{"compound": "Zr-Ir-Pd compound Zr2IrPd", "space_group": "Amm2", "method": "r2SCAN meta-GGA", "CIELAB lightness": 77, "colour parameter a*": 2, "color parameter b*": 2, "chroma C*": 3}
{"compound": "CaCoP (calcium cobalt phosphide)", "space_group": "P213", "method": "r2SCAN meta-GGA", "CIELAB lightness": 78, "colour parameter a*": -4, "color parameter b*": -2, "chroma C*": 4}
{"compound": "Y5PSe5", "space_group": "C2/m", "method": "r2SCAN+rVV10", "CIELAB lightness": 44, "colour parameter a*": -8, "color parameter b*": -13, "chroma C*": 15}
{"compound": "TiAuSi (titanium gold silicide)", "space_group": "Pnma", "method": "r2SCAN meta-GGA", "CIELAB lightness": 75, "colour parameter a*": 2, "color parameter b*": 1, "chroma C*": 2}
{"compound": "Nb-W-Mo compound Nb2W3Mo4", "space_group": "P-3m1", "method": "r2SCAN meta-GGA", "CIELAB lightness": 80, "colour parameter a*": 3, "color parameter b*": 0.00, "chroma C*": 3}
{"compound": "Al3CuIrNiZr3", "space_group": "P-6", "method": "r2SCAN meta-GGA", "CIELAB lightness": 81, "colour parameter a*": -3, "color parameter b*": 8, "chroma C*": 9}
{"compound": "VMo3Cr4", "space_group": "Pmmm", "method": "r2SCAN meta-GGA", "CIELAB lightness": 82, "colour parameter a*": 0.00, "color parameter b*": 1, "chroma C*": 1}
{"compound": "Ca8Rh2Au3", "space_group": "Cmmm", "method": "r2SCAN meta-GGA", "CIELAB lightness": 81, "colour parameter a*": 2, "color parameter b*": 6, "chroma C*": 6}
{"compound": "CaPd2P2", "space_group": "I4/mmm", "method": "r2SCAN meta-GGA", "CIELAB lightness": 71, "colour parameter a*": 0.00, "color parameter b*": 4, "chroma C*": 4}
{"compound": "Zr9TiIn2", "space_group": "P4/mmm", "method": "r2SCAN meta-GGA", "CIELAB lightness": 81, "colour parameter a*": 1, "color parameter b*": 3, "chroma C*": 4}
{"compound": "Ca-La-Ir compound Ca2LaIr9", "space_group": "R-3m", "method": "r2SCAN meta-GGA", "CIELAB lightness": 85, "colour parameter a*": 0.00, "color parameter b*": 3, "chroma C*": 3}
{"compound": "Mg-Zn-Ga compound MgZn2Ga", "space_group": "P4/mmm", "method": "r2SCAN meta-GGA", "CIELAB lightness": 94, "colour parameter a*": -1, "color parameter b*": -1, "chroma C*": 1}
{"compound": "TaV2Sb", "space_group": "P42/mmc", "method": "r2SCAN meta-GGA", "CIELAB lightness": 82, "colour parameter a*": 0.00, "color parameter b*": 2, "chroma C*": 2}
{"compound": "Heusler AlNi2Sc", "method": "r2SCAN meta-GGA", "CIELAB lightness": 71, "colour parameter a*": -1, "color parameter b*": 0.00, "chroma C*": 1}
{"compound": "Li-Au-Tl compound Li4AuTl3", "space_group": "P4/mmm", "method": "r2SCAN meta-GGA", "CIELAB lightness": 92, "colour parameter a*": 0.00, "color parameter b*": -3, "chroma C*": 3}
{"compound": "Fe-Ir-Zn compound FeIrZn", "space_group": "Imm2", "method": "r2SCAN meta-GGA", "CIELAB lightness": 79, "colour parameter a*": 2, "color parameter b*": 0.00, "chroma C*": 2}
{"compound": "cubic Laves phase Os2Pr", "method": "r2SCAN meta-GGA", "CIELAB lightness": 85, "colour parameter a*": 5, "color parameter b*": -2, "chroma C*": 6}
{"compound": "Ti2GaSb3", "space_group": "P-4m2", "method": "r2SCAN meta-GGA", "CIELAB lightness": 77, "colour parameter a*": 1, "color parameter b*": -4, "chroma C*": 4}
{"compound": "La-Ag-Sn compound La3Ag2Sn4", "space_group": "C2/m", "method": "r2SCAN meta-GGA", "CIELAB lightness": 76, "colour parameter a*": 1, "color parameter b*": -2, "chroma C*": 2}
{"compound": "Y-Cu-Al compound Y12Cu5Al", "space_group": "Immm", "method": "r2SCAN meta-GGA", "CIELAB lightness": 79, "colour parameter a*": 3, "color parameter b*": 3, "chroma C*": 4}
{"compound": "Sc2Ru3Sn5", "space_group": "I-43m", "method": "r2SCAN meta-GGA", "CIELAB lightness": 77, "colour parameter a*": -5, "color parameter b*": 1, "chroma C*": 5}
{"compound": "Hf-In compound Hf8In", "space_group": "I4/mmm", "method": "r2SCAN meta-GGA", "CIELAB lightness": 78, "colour parameter a*": 1, "color parameter b*": 5, "chroma C*": 5}
{"compound": "B2 TlLa", "method": "r2SCAN meta-GGA", "CIELAB lightness": 83, "colour parameter a*": -3, "color parameter b*": 8, "chroma C*": 9}
{"compound": "Sr2Pd4InAs3 (strontium palladium indium arsenide)", "space_group": "P-4m2", "method": "r2SCAN meta-GGA", "CIELAB lightness": 79, "colour parameter a*": -6, "color parameter b*": 32, "chroma C*": 33}
{"compound": "BaPtAl4Ge2 (barium platinum aluminum germanide)", "space_group": "R-3m", "method": "r2SCAN meta-GGA", "CIELAB lightness": 74, "colour parameter a*": 0.00, "color parameter b*": 4, "chroma C*": 4}
{"compound": "Ba4Al3Ge5 (barium aluminum germanide)", "space_group": "P-6m2", "method": "r2SCAN meta-GGA", "CIELAB lightness": 70, "colour parameter a*": -3, "color parameter b*": 2, "chroma C*": 4}
{"compound": "AuSb2P", "space_group": "Pmm2", "method": "r2SCAN meta-GGA", "CIELAB lightness": 85, "colour parameter a*": 2, "color parameter b*": -5, "chroma C*": 6}
{"compound": "HgCd5O6 (mercury cadmium oxide)", "space_group": "C2/m", "method": "r2SCAN meta-GGA", "CIELAB lightness": 55, "colour parameter a*": 0.00, "color parameter b*": 0.00, "chroma C*": 0.00}
{"compound": "Na2Po5", "space_group": "C2/m", "method": "r2SCAN+rVV10", "CIELAB lightness": 80, "colour parameter a*": 1, "color parameter b*": 1, "chroma C*": 1}
{"compound": "Au-Ga compound Au5Ga4", "space_group": "I4/m", "method": "r2SCAN meta-GGA", "CIELAB lightness": 85, "colour parameter a*": 0.00, "color parameter b*": 1, "chroma C*": 1}
{"compound": "Ti4RhIr", "space_group": "P4/mmm", "method": "r2SCAN meta-GGA", "CIELAB lightness": 82, "colour parameter a*": -3, "color parameter b*": 5, "chroma C*": 6}
{"compound": "Sr2InN (strontium indium nitride)", "space_group": "Cmcm", "method": "r2SCAN+rVV10", "CIELAB lightness": 68, "colour parameter a*": 5, "color parameter b*": -7, "chroma C*": 8}